At the GGA-PBE level, a (1 1 0)-oriented surface of monoclinic Nb6C5 [C2/m] (thickness t = 13.5 Å) shows a DOS within ~0.2 eV of EF of 0.423 states/eV per atom. At the DFT-LDA level, a (0 0 1)-oriented surface of Co2Fe [I4/mmm] (thickness t = 5.3 Å) shows a DOS within ~0.2 eV of EF of 1.479 states/eV per atom, a spin polarization near the Fermi level of -55.95 % and a largest local magnetic moment (spin contribution) of 2.271 Bohr magnetons. According to DFT-LDA, HgSiN2 [P3m1] (remark: doubtful) has a DOS within ~0.2 eV of EF of 0.082 states/eV per atom. According to DFT-LDA, a (11-20)-oriented surface of δ-WN [P-6m2] (thickness t = 8.6 Å) has a DOS within ~0.2 eV of EF of 0.560 states/eV per atom. According to GGA-PBEsol, TiAl4 [R-3m] has a DOS within ~0.2 eV of EF of 0.585 states/eV per atom. According to GGA-PBEsol, a (0 1 0)-oriented surface of MoTi [Cmmm] (thickness t = 18.4 Å) has a DOS within ~0.2 eV of EF of 1.104 states/eV per atom. According to DFT-LDA, a (10-10)-oriented surface of AlRhTh [P-62m] (thickness t = 18.4 Å) has a DOS within ~0.2 eV of EF of 0.719 states/eV per atom. According to r²SCAN, the (111) surface of L12 TiCo3 [Pm-3m] (10.2 Å film) (remark: doubtful) has a DOS within ~0.2 eV of EF of 0.726 states/eV per atom, a spin polarization near the Fermi level of -75.06 % and a largest local magnetic moment (spin contribution) of 1.570 Bohr magnetons. According to GGA-PBEsol, a thin film exposing the (10-10) face of Ru (thickness of about 9 Å, with substitution of the outermost Ru by Co) has a DOS within ~0.2 eV of EF of 1.245 states/eV per atom, a spin polarization near the Fermi level of 1.53 % and a largest local magnetic moment (spin contribution) of 1.290 Bohr magnetons. According to GGA-PBE, a (110) film of LaAu (about 10 Å thick) has a DOS within ~0.2 eV of EF of 0.940 states/eV per atom. According to GGA-PBEsol, the (101) surface of gamma-TiAl [P4/mmm] (9.2 Å film) has a DOS within ~0.2 eV of EF of 1.256 states/eV per atom. According to r²SCAN, ordered MoSi0.5Ge0.5 [P21] has a DOS within ~0.2 eV of EF of 0.636 states/eV per atom.